crystal & space group & system & theory & result \\
\hline
GaAlN2 & Pmmn & -3% biaxial strain in the (100) plane, other dimensions held & PET-OMat-S+D3(BJ) (machine-learned potential) & E_strained − E_unstrained 35.21 meV atom⁻¹; mean in-plane stress σ∥ (positive = tensile) -21.95 GPa \\
Al4PAsSb2 & R3m & strained +1.2% in shear between [1-100] and [11-20] & SOGGA11 & E_strained − E_unstrained 0.323 meV atom⁻¹; σ_shear 0.377 GPa \\
TeP2O6F2 & P-3 & +1% biaxial strain in the (0001) plane, other dimensions held & r2SCAN+D3(BJ) & E_strained − E_unstrained 0.552 meV atom⁻¹; mean in-plane stress σ∥ (positive = tensile) 0.623 GPa \\
MgZrN2 & R-3m & (0001)-plane biaxial strain: -2% & MACE-MPA-0+D3(BJ) (machine-learned potential) & E_strained − E_unstrained 14.09 meV atom⁻¹; mean in-plane stress σ∥ (positive = tensile) -10.36 GPa \\